Simulation summary

Q: What does r²SCAN+rVV10 give for tin cluster containing 5 atoms, supported on iridium(111) (most stable isomer not lying flat on the surface)?
A: The shortest Sn-Sn distance in the cluster is 3.06 angstrom, the shortest interatomic distance to Ir in the surface is 2.60 angstrom, the net Bader charge of the cluster is 2.12 e, the μ_spin(cluster), Hirshfeld is 0.0 μ_B and the E_adh, frozen free-cluster reference (positive = bound) is 12.20 eV.